| crystal | space group | case | functional | remark | result |
|---|---|---|---|---|---|
| Ge₅Si₃ | P3m1, #156 | +1% uniaxial strain along [11-20] | PET-OMAD-S (machine-learned potential) | - | E_strained − E_unstrained 0.731 meV/atom; uniaxial tensile stress (negative in compression) 1.109 GPa |
| rock-salt PbSe | Fm3̄m, #225 | +1% biaxial strain in the (111) plane, other dimensions held | LAK | - | E_strained − E_unstrained 1.928 meV/atom; mean in-plane stress σ∥ (positive = tensile) 1.016 GPa |
| ZnBi₂O₆ | P4₂/mnm, #136 | +3% biaxial strain in the (001) plane, other dimensions held | DFT-PBE | - | E_strained − E_unstrained 15.48 meV/atom; mean in-plane stress σ∥ (positive = tensile) 6.013 GPa |
| rutile TiO₂ | - | +0.75% uniaxial strain along [001] | revPBE | doubtful: it includes the strain energy of another functional's geometry | E_strained − E_unstrained -1.761 meV/atom |
| WNb₃Se₇Te | P3m1, #156 | +1.5% biaxial strain in the (0001) plane | r2SCAN+D3(BJ) | - | E_strained − E_unstrained 5.593 meV/atom; mean in-plane stress σ∥ (positive = tensile) 2.805 GPa |
| SiO₂ | Cmcm, #63 | -0.5% biaxial strain in the (100) plane | DFT (r2SCAN) | - | E_strained − E_unstrained 0.140 meV/atom; mean in-plane stress σ∥ (positive = tensile) -0.330 GPa |
| PtS2 | P-3m1 | +2% biaxial strain in the (0001) plane | GFN1-xTB (tight binding) | - | E_strained − E_unstrained 1.590 meV/atom; mean in-plane stress σ∥ (positive = tensile) 0.990 GPa |
| NaZn₂Ge₂ | I4/mmm, #139 | +2% uniaxial strain along [001], other dimensions held | MACE-MPA-0 (machine-learned potential) | - | E_strained − E_unstrained 1.999 meV/atom; uniaxial tensile stress (negative in compression) 1.572 GPa |
| MgZn4S5 | R3m | +1.5% biaxial strain in the (0001) plane | MACE-MPA-0 (machine-learned potential) | - | E_strained − E_unstrained 3.822 meV/atom; mean in-plane stress σ∥ (positive = tensile) 1.913 GPa |
| Mn₂Cu₃ | I4/mmm, #139 | -1% uniaxial strain along [100] | MACE-MPA-0 (machine-learned potential) | - | E_strained − E_unstrained 0.021 meV/atom; uniaxial tensile stress (negative in compression) -0.062 GPa |
| thortveitite-type In₂Si₂O₇ | - | -1% biaxial strain in the (001) plane | DFT-PBE | - | E_strained − E_unstrained 1.544 meV/atom; mean in-plane stress σ∥ (positive = tensile) -2.016 GPa |
| rock-salt TiN | Fm3̄m, #225 | +2% biaxial strain in the (110) plane, other dimensions held | GFN1-xTB (tight binding) | - | E_strained − E_unstrained 12.60 meV/atom; mean in-plane stress σ∥ (positive = tensile) 9.896 GPa |
| CeCu₃GaAl | P2/m, #10 | +2.4% biaxial strain in the (010) plane, other dimensions held | PET-OMat-S (machine-learned potential) | - | E_strained − E_unstrained 11.26 meV/atom; mean in-plane stress σ∥ (positive = tensile) 4.295 GPa |
| ScTlSe₂ | R3̄m, #166 | -3.6% uniaxial strain along [0001], other dimensions held | DFT-PBE | - | E_strained − E_unstrained 9.230 meV/atom; uniaxial tensile stress (negative in compression) -3.160 GPa |
| MgCuPCl | Pmm2, #25 | +1.5% uniaxial strain along [100], other dimensions held | SevenNet-0 (machine-learned potential) | - | E_strained − E_unstrained 0.407 meV/atom; uniaxial tensile stress (negative in compression) 0.383 GPa |
| MoWO₆ | P4mm, #99 | -2.4% uniaxial strain along [110] | DFT-PBE | - | E_strained − E_unstrained 10.59 meV/atom; uniaxial tensile stress (negative in compression) -9.741 GPa |
| Li₈CoO₆ | P6₃cm, #185 | -1% uniaxial strain along [0001] | CHGNet 0.3.0 (machine-learned potential) | - | E_strained − E_unstrained 0.238 meV/atom; uniaxial tensile stress (negative in compression) -0.767 GPa |
| Ta3NbAs3P | C2 | +1.6% biaxial strain in the (001) plane | DFT-PBE | - | E_strained − E_unstrained 10.52 meV/atom; mean in-plane stress σ∥ (positive = tensile) 6.025 GPa |
| PbCdSSe | R3m, #160 | -1% uniaxial strain along [0001] | DFT-PBEsol | - | E_strained − E_unstrained 0.406 meV/atom; uniaxial tensile stress (negative in compression) -0.551 GPa |
| InAlPSb | R3m, #160 | +2% uniaxial strain along [11-20] | DFT-PBE | - | E_strained − E_unstrained 2.545 meV/atom; uniaxial tensile stress (negative in compression) 1.454 GPa |
| beta-tin-type InSb | - | +1.6% biaxial strain in the (001) plane | DFT-PBEsol | doubtful | E_strained − E_unstrained 5.361 meV/atom |
| Ti2Ta2Ru5Al | Amm2 | -1% uniaxial strain along [001] | DFT (r2SCAN) | - | E_strained − E_unstrained 1.488 meV/atom; uniaxial tensile stress (negative in compression) -3.013 GPa |
| MnCoTe₂ | Pmma, #51 | -1% biaxial strain in the (001) plane | SevenNet-l3i5 (machine-learned potential) | - | E_strained − E_unstrained 2.222 meV/atom; mean in-plane stress σ∥ (positive = tensile) -2.076 GPa |
| Zn₂Sn₃O₈ | P6₃mc, #186 | -3% biaxial strain in the (0001) plane | DFT-PBEsol | - | E_strained − E_unstrained 23.19 meV/atom; mean in-plane stress σ∥ (positive = tensile) -10.18 GPa |
| GeSi₂C₂Sn | Imm2, #44 | +1.5% biaxial strain in the (010) plane, other dimensions held | PET-OMat-S (machine-learned potential) | - | E_strained − E_unstrained 6.289 meV/atom; mean in-plane stress σ∥ (positive = tensile) 4.175 GPa |
| LaSb₂As₃ | P6̄m2, #187 | -0.75% biaxial strain in the (10-10) plane | PET-OMAD-S (machine-learned potential) | - | E_strained − E_unstrained 0.782 meV/atom; mean in-plane stress σ∥ (positive = tensile) -0.633 GPa |
| YFe3 | R-3m | -1.6% biaxial strain in the (0001) plane | MACE-MPA-0 (machine-learned potential) | - | E_strained − E_unstrained 4.241 meV/atom; mean in-plane stress σ∥ (positive = tensile) -2.745 GPa |
| Sb₂Te₃ | R3̄m, #166 | +2% biaxial strain in the (0001) plane, other dimensions held | PBE+D3(BJ) | - | E_strained − E_unstrained 7.551 meV/atom; mean in-plane stress σ∥ (positive = tensile) 1.862 GPa |
| Sb₂SSeTe | R3m, #160 | -0.75% biaxial strain in the (0001) plane | MACE-MPA-0+D3(BJ) (machine-learned potential) | - | E_strained − E_unstrained 0.589 meV/atom; mean in-plane stress σ∥ (positive = tensile) -0.479 GPa |
| ZrCu | Pm3̄m, #221 | +0.75% biaxial strain in the (001) plane | EAM (force field) | - | E_strained − E_unstrained 0.635 meV/atom; mean in-plane stress σ∥ (positive = tensile) 0.664 GPa |
| SnGeO₄ | Cmmm, #65 | +1.5% uniaxial strain along [010] | rigid-ion Morse (force field) | - | E_strained − E_unstrained 3.307 meV/atom; uniaxial tensile stress (negative in compression) 6.516 GPa |
| WSSe | - | nanosheet, +2% biaxial strain in its plane | RPBE | - | E_strained − E_unstrained 11.18 meV/atom; mean in-plane 2D stress (positive = tensile) 2.772 N/m |